HSE run on YNiSi [P4/nmm, tetragonal] finished: atomic volume = 17.7 Å³/atom